First-principles data

| Compound | Symmetry | Case | Method | Remark | Result |
|---|---|---|---|---|---|
| Ta-Nb-Pd compound Ta3Nb3Pd2 | R32 | - | r2SCAN meta-GGA | - | mean atomic volume 17.3 Å^3/atom |
| GaInNAs | R3m | (11-20) slab, 9.3 Å thick layer | HISS | - | conduction band minimum below the vacuum level 4.47 eV |
| Zr2Hf2S3O3 | Cm | - | DFT (PBEsol) | - | formation enthalpy -2.31 eV/atom |
| hafnium tungsten silicide HfWSi | Pnma | Ge atom occupying a Si lattice site (GeSi), 1 in every 8 substituted | HSE06 hybrid DFT | - | DOS near E_F (about ±0.4 eV) 0.306 states/eV per atom |
| Yb-Gd-In compound YbGd2In3 | P-3m1 | - | PET-OMat-S (machine-learned potential) | - | formation enthalpy -0.49 eV/atom |
| lanthanum molybdenum oxide LaMoO4 | I41/amd | - | DFT (PBEsol) | - | formation enthalpy -2.61 eV/atom |
| BaAlSiF | P4/nmm | - | r2SCAN+SOC | - | calculated energy band gap 0.00 eV |
| strontium yttrium rhodium antimonide Sr2YRh4Sb3 | P-4m2 | neutral native Sr interstitial (Sr_i), cell size N_atoms = 30 | r2SCAN meta-GGA | doubtful: the average over energy may be far from the value at the Fermi level itself, and can even change the other way | DOS near E_F (about ±0.4 eV) 0.545 states/eV per atom |